{"formula": "cubic perovskite potassium trifluoromanganate", "experiment": "ordered moment 5 μB (perovskite, for Mn)", "xc": "PBEsol", "largest on-site spin moment [μB]": 4.080}